DFT results

K₂NbO₆Ta (No. 225)
functional: SevenNet-l3i5 (machine-learned potential)
cell volume per atom: 13 Å³/atom

NiRu (No. 166), (101̄0) facet, film thickness 4.5 Å
functional: PW91
density of states within about 0.2 eV of the Fermi energy: 2.035 states/eV per atom

Ge₃N₄ (No. 159), neutral N vacancy (V_N) (site 2 of 4), 28-site supercell
functional: r2SCAN+rVV10
net μ_spin per cell: 1 Bohr magnetons
largest local magnetic moment (spin contribution): 0.051 Bohr magnetons

WMoO6 (Pm)
functional: HSE
computed Eg: 2.6 eV

Al₃As₇Ga₄ (No. 8), neutral Al vacancy (V_Al) (site 1 of 3), 42-atom cell, μi = μi(pure element)
functional: SevenNet-l3i5 (machine-learned potential)
E_f: 2.4 eV

CdS₃Zn₂ (No. 156), Zn-site Cu (Cu_Zn) (site 2 of 4), 1/12 substitution
functional: PET-OMat-S (machine-learned potential)
energy of substitution: 1.6 eV

AlGaO₃ (No. 155), O-site N (N_O) (site 1 of 2), 1/24 substitution
functional: GGA-PBEsol
length of lattice vector a: 4.909 Å
lattice parameter c: 13.23 Å
⟨dNN⟩ (dopant site, 4-fold coordination): 1.978 Å
atomic volume change ΔΩ/Ω0: 0.550 %

BiSbSeTe₂ (No. 160)
functional: PBE+D3(BJ)
computed occupied-unoccupied gap: 0.181 eV

C₄Si₃Ti (No. 215)
functional: GGA-PBEsol
cell volume per atom: 11 Å³/atom

wurtzite AlP (No. 186), (101̄0) facet, film thickness 13.4 Å
functional: GGA-PBEsol
IP: 5.7 eV

AuPd₂Sn₂ (No. 156), (112̄0) facet, film thickness 8.9 Å
functional: PET-MAD-S 1.6 (machine-learned potential)
surface energy γ: 0.9 J/m^2

Bi3SbS6, neutral S vacancy (site 3 of 6) in a sheet, 30-atom cell, from the pure elements
functional: GGA-PBE
E_f: 1.2 eV

IrPdPt₂Si₄ (No. 6)
functional: PET-OMat-S (machine-learned potential)
Hill shear modulus: 73.43 GPa
VRH Young's modulus: 193.6 GPa

Mg5Cd (C2/m)
functional: GGA-PBE
lowest optical phonon frequency at Γ (imaginary shown as negative): 59.32 cm^-1

CsI (No. 225), (110) facet, film thickness 13.9 Å
functional: GGA-PBE
conduction band minimum below the vacuum level: 1.7 eV
experiment: CsI (Pm-3m): electron affinity = 0.1 eV

rock-salt NZr, (110) facet, film thickness 9.6 Å
functional: AM05
computed Eg: 0.0 eV
experiment: bulk NZr (NaCl type, Fm-3m): band gap = 0 eV (a metal, no gap)

HfO₄Ti (No. 119)
functional: GGA-PBEsol
⟨ε∞⟩: 5.414

Ga₂S₂Te (No. 109), neutral S vacancy (V_S), 30-site supercell
functional: GGA-PBEsol
computed width of the largest electronic gap close to EF: 1.499 eV
computed occupied-unoccupied gap: 1.499 eV

AsNbPTa (No. 44)
functional: SevenNet-l3i5 (machine-learned potential)
lowest optical phonon frequency at Γ (imaginary shown as negative): 119.5 cm^-1

NiPdSi₂, thin film exposing the (010) face, about 11 Å thick, orientation given in the ordered crystal's axes, with germanium in place of the outermost silicon
functional: GGA-PBEsol
density of states within about 0.2 eV of the Fermi energy: 0.430 states/eV per atom

HLiO, neutral Li vacancy (V_Li) in a sheet, 24-site supercell
functional: r²SCAN
net μ_spin per cell: 1 Bohr magnetons
largest local magnetic moment (spin contribution): 0.085 Bohr magnetons

Pb2Sn4Se3Te3 (P2/m), (110) surface, 3.8 Å film
functional: r²SCAN
IP: 4.6 eV

ZrSnS4 (P-3m1), Cl substituting for S (site 2 of 4), 1 in 24
functional: PBE+D3(BJ)
remark: doubtful
net μ_spin per cell: 0.229 Bohr magnetons
largest local magnetic moment (spin contribution): 0.019 Bohr magnetons

β-tin Si (I41/amd), (001) surface, 6.6 Å film
functional: GGA-PBEsol
remark: doubtful: it includes the strain energy of another functional's geometry
surface energy γ: 1.1 J/m^2
experiment: Si (Fd-3m): surface energy = 1.24 J/m²

fcc Ca (Fm-3m)
functional: vdW-DF-cx
density of states within about 0.4 eV of the Fermi energy: 1.089 states/eV per atom
intraband plasma frequency ωp (isotropic average): 4.527 eV
(ρλ)_avg over directions: 11.22 10⁻¹⁶ Ω m²

B₂Co₂NiPt (No. 42)
functional: GGA-PBEsol
mass per unit volume: 11.64 g/cm³
mean NN distance: 2.148 Å
mean interatomic distance between nickel and its 15 nearest neighbouring atoms: 2.519 Å
mean interatomic distance between platinum and its 15 nearest neighbouring atoms: 2.527 Å

Ge₄Si (No. 12)
functional: SevenNet-l3i5 (machine-learned potential)
E_form: 0.0 eV/atom

NaNO2 (Imm2), S substituting for N, 1 in 8
functional: GGA-PBEsol
length of lattice vector a: 3.511 Å
lattice constant b: 5.460 Å
lattice parameter c: 5.619 Å
⟨dNN⟩ (dopant site, 2-fold coordination): 1.519 Å
atomic volume change ΔΩ/Ω0: 1.557 %

L12 AuCu₃ (No. 221), (111) facet, film thickness 8.8 Å
functional: r²SCAN
work function φ: 4.9 eV

KMgSb (No. 186)
functional: PBE+D3(BJ)
remark: doubtful: it includes the strain energy of another functional's geometry
E_form: -0.4 eV/atom

Hg2STe (R3m), In substituting for Hg (next to 1 S and 3 Te), 1 in 14
functional: GGA-PBEsol
density of states within about 0.4 eV of the Fermi energy: 0.102 states/eV per atom

In₂STe, 2D sheet
functional: HSE06@PBE
computed Eg: 2.0 eV